Simulation summary

r2SCAN predicts that tetragonal NiAsO₄(100) (I4₁md) (9.3 Å thick film) has a surface energy of 0.73 J/m².